DFT results

| Compound | Symmetry | Method | n-type carrier mobility at 600 K computed with AMSET [cm2/V·s] | (S²σ)_max (n-type, T = 600 K, AMSET) [μW/(cm K²)] | AMSET thermopower at n = 10¹⁹ cm⁻³ and T = 600 K [μV/K] | Peak dimensionless figure of merit for electron carriers at 600 K with an assumed phonon thermal conductivity κ$_{ph}$ | AMSET-calculated n-type mobility at 600 K along the axis with the second-highest mobility [cm2/V·s] | 1/τ$_{POP}$ (electrons, pure crystal, 600 K) [per ps] |
|---|---|---|---|---|---|---|---|---|
| AlS | No. 194 | AMSET without the carriers' screening of phonons (r2SCAN's bands fitted to HSE06's, with spin-orbit coupling) | 36 | 15.8 | -397 | 0.63 | 39 | 78.9 |